Computed values

Within LAK on r²SCAN geometries, a Zn atom (neighbours O at 1.87, 2.00 and 2.31 Å; H at 1.54 Å; nearest metal Ga at 2.82 Å; 1.54 Å from the defect) at interstitial H (charge -1; as H on metal; nearest metals Zn at 1.5 Å, Zn at 2.0 Å, Zn at 2.7 Å, Zn at 2.8 Å and Zn at 3.0 Å) in a-GaZnO (Ga:Zn = 1:5) (remark: such values missed their lab check; a learned potential made the glass; usually not the lowest form at this charge; the sign means little, as η is near 1) is found to have a ⁶⁷Zn NQCC (C_Q) of 41.4 MHz and an EFG tensor asymmetry of 0.94.
A Zn atom (bonded to 4 O at 1.93 to 2.00 Å) in a-GaZnO (Ga:Zn = 1:2) (defect-free, quenched sample 5) was studied in HSE06 on r²SCAN geometries (remark: such values missed their lab check; a learned potential made the glass), where its ⁶⁷Zn NQCC (C_Q) equals -11.4 MHz.
Within r2SCAN, a Zn atom (bonded to 4 O at 1.90 to 2.04 Å) (the lower in coupling of 2 such) in amorphous Ga-Zn oxide (Ga:Zn = 1:1) (defect-free, quenched sample 8) (remark: such values missed their lab check; a learned potential made the glass) is found to have a ⁶⁷Zn NQCC (C_Q) of -22.0 MHz and an EFG tensor asymmetry of 0.85.